Computed values

11.2 F/nm² adsorbed on the initially bare 4H-SiC (112̄0) surface, 1.07 nm² cell by r²SCAN+rVV10 (remark: a rebuilt layer, which a real surface needn't reach; from a provisional projection) -> back-bond strength as mean ICOHP before modification, Si–C bonds that stay intact at surface Si bonding to 1 added F -8.12 eV, bond-averaged ICOHP for intact back bonds from surface Si with 1 added F to neighboring C, after modification -7.40 eV